Computed values

Crystal; Symmetry; Case; Functional; Cell volume per atom [A^3/atom]
RuCo2NiSi8; C2/m, monoclinic; +0.5% biaxial strain in the (010) plane; DFT-PBE; 13.6
ordered Hg0.5Zn0.5Se0.5Te0.5; R3m, rhombohedral; -3% biaxial strain in the (10-10) plane; SevenNet-l3i5 (machine-learned potential); 29.4